Calculated properties

HISS run on ZnPd2Ba6 (P-31m, No. 162), (11-20) face, 3.9 Å film finished: work function = 2.29 eV